Simulation summary

A Cl atom occupying an O lattice site (Cl_O) in polar orthorhombic ZrO2 (on the 4a site with 3 Zr + 1 O neighbours at a mean 2.23 Å) was studied in HSE06, where its r_min(Cl–Zr), charge state q = +1 equals 2.39 Å, its off-centre displacement of the Cl atom at charge +1 equals 0.29 Å, its r_min(Cl–Zr), charge state q = 0 equals 2.40 Å, its off-centre displacement of the Cl atom at charge 0 equals 0.26 Å, its r_min(Cl–Zr), charge state q = -1 equals 2.42 Å and its off-centre displacement of the Cl atom at charge -1 equals 0.27 Å.